Os (0001)–Pd-ended PdCoO2 (0001) interface by r²SCAN+rVV10 → ideal work of separation 5.21 J/m2, work of adhesion Wad (at most 2γ_metal) 5.21 J/m2, wetting angle θ 65 degrees, interfacial separation 2.26 Å
Ima2 Ba2In2O5(100) on Fd-3m Si(100) by r²SCAN+rVV10 → ideal work of separation 2.71 J/m2, shortest interfacial contact distance 1.65 Å, interface dipole Δ -1.22 eV